- volume diffusion of Au in fcc Ir: DFT-PBEsol (remark: the same calculation in r2SCAN missed its lab check) migration energy of the substitutional gold–iridium vacancy complex 2.77 eV